Simulation summary

## [AlMe2Cl]2 adsorbed on hydroxylated α-Al2O3(0001), with 15.3 bridging OH per nm², coverage 0.73 per nm², intact
r²SCAN+rVV10 results
remark: not checked against measurements; partly dissociated, with a bond stretched by over 18%
binding energy to the surface (negative if bound): -1.60 eV

## Si₂H₆ on a Si(100)-(2×1) slab whose dimer atoms each carry one H, coverage 0.85 per nm², intact
HSE06-D3//r²SCAN+rVV10 results
remark: not checked against measurements
binding energy to the surface (negative if bound): -0.53 eV

## MoO₂Cl₂/monoclinic HfO₂(1̄11) adsorption system, bare surface, coverage 0.76 per nm², intact
RPA@PBEsol//r²SCAN+rVV10 results
remark: not checked against measurements
binding energy to the surface (negative if bound): -2.79 eV

## InMe3 adsorbed on amorphous SiO2 with 4.1 OH per nm², coverage 0.69 per nm², intact
RPA@PBEsol//r²SCAN+rVV10 results
remark: not checked against measurements; one small patch, and a learned potential made the glass; the surface is metastable, as it has a lower form
binding energy to the surface (negative if bound): -0.58 eV

## MgCp2 adsorbed on bare Ru(0001), coverage 0.99 per nm², intact
rev-vdW-DF2 results
remark: the same calculation in r2SCAN+rVV10 missed its lab check; partly dissociated, with a bond stretched by over 18%
binding energy to the surface (negative if bound): -2.58 eV

## CO adsorbed on Ir(111) precovered with 5.8 O per nm², 1.03 nm² cell
rev-vdW-DF2 results
remark: this method missed its lab check on clean surfaces
ΔE_ads (negative for stable adsorption): -2.12 eV
change in adsorption energy relative to the clean surface (positive = weaker binding): 0.06 eV

## MoCl₃ on the (110) surface of molybdenum
optB88-vdW//rev-vdW-DF2 results
remark: the same calculation in rev-vdW-DF2 missed its lab check; some starts fell apart, so it may be short-lived
ΔE_ads (negative for stable adsorption): -4.83 eV
formation energy relative to Mo(s), HCl(g) and H₂(g): -4.04 eV

## SiCl4 adsorbed on bare monoclinic ZrO2(-111), coverage 0.75 per nm², intact
HSE06-D3//r²SCAN+rVV10 results
remark: not checked against measurements; at best metastable, as a reacted form is lower in r2SCAN+rVV10
binding energy to the surface (negative if bound): -2.04 eV

## H₂S on AlN(101̄0) with every top Al capped by one NH₂ and every top N capped by one H, coverage 1.08 per nm², intact
HSE06-D3//r²SCAN+rVV10 results
remark: not checked against measurements; at best metastable, as a reacted form is lower in r2SCAN+rVV10
binding energy to the surface (negative if bound): -0.40 eV

## MoCl₅ adsorbed on the clean C54 TiSi₂(001) surface, coverage 0.64 per nm², intact
r²SCAN+rVV10 results
remark: not checked against measurements; the thin slab distorts; the surface is metastable, as it has a lower form; at best metastable, as a reacted form is lower in r2SCAN+rVV10
binding energy to the surface (negative if bound): -7.48 eV

## AsH₃ on an otherwise clean Cu(111) surface, coverage 1.14 per nm², intact
vdW-DF2 results
remark: the same calculation in r2SCAN+rVV10 missed its lab check
binding energy to the surface (negative if bound): -0.26 eV

## Hf(NEt2)4 adsorbed on β-Si3N4(0001) with 6.0 F and 6.0 NH per nm², coverage 0.67 per nm², intact
r²SCAN+rVV10 results
remark: not checked against measurements
binding energy to the surface (negative if bound): -0.88 eV

## H(ads) on bare Cu₂O(111), atomic adsorption, coverage 0.81 per nm²
ωB97M-V//r²SCAN+rVV10 results
remark: not checked against measurements; distant slab atoms move, so it may depend on the cell's size; the surface is metastable, as it has a lower form
binding energy to the surface (negative if bound): -2.02 eV
adsorption energy using one-half the total energy of free H₂ as the zero: 0.33 eV

## Si₂H₆ on Si-precovered Rh(111) (9.9 Si/nm²), 1.01 nm² cell
RPBE//rev-vdW-DF2 results
remark: the same calculation in rev-vdW-DF2 missed its lab check on clean surfaces
ΔE_ads (negative for stable adsorption): 0.22 eV

## SiMe3(NHSiMe3) adsorbed on bare anatase TiO2(101), coverage 0.52 per nm², intact
r²SCAN+rVV10 results
remark: not checked against measurements
binding energy to the surface (negative if bound): -1.10 eV

## NH₃ on 2×1-reconstructed Si₀.₅Ge₀.₅(100) with both atoms of each dimer capped by one Cl, coverage 0.82 per nm², intact
RPBE-D3//r²SCAN+rVV10 results
remark: not checked against measurements; one random arrangement of the alloy
binding energy to the surface (negative if bound): -0.37 eV

## NH₂ adsorbate on TiN(111) with a mixed O/O-H termination (2:1) that completely fills the next-layer N sites, coverage 1.08 per nm², intact
RPBE results
remark: not checked against measurements; an idealized termination; at best metastable, as a reacted form is lower in r2SCAN+rVV10; a bond of the surface opens
binding energy to the surface (negative if bound): -2.04 eV